Computed values

DFT-PBEsol gives tetragonal Co-Mn-Ni compound CoMn$_{3}$Ni$_{4}$ (P4/mmm, #123) (remark: not the ground state) a lowest zone-center optical phonon frequency (negative if imaginary) of 95.16 1/cm.